Computed values

O vacancy with added Se near the amorphous SiO₂/amorphous InGaZnO₄ interface, 0.8 Å from interface 1 on the amorphous InGaZnO₄ side; HISS (remark: one site in one model; a metastable level in HSE06; the same calculation in HSE06 missed its lab check); transition level above valence band of amorphous InGaZnO4 (+1/0): 2.24 eV
C replacing O, plus added H, near the interface of an amorphous Al₂O₃ layer on amorphous InGaZnO₄, 0.1 Å from interface 2 on the amorphous InGaZnO₄ side; HSE (remark: one site in one model; one charge is only metastable; the defect moves or rebonds away from this site; an unsure charge correction; its depth differs with its charge; this method missed its lab check); transition level above valence band of amorphous InGaZnO4 (+3/+2): 4.03 eV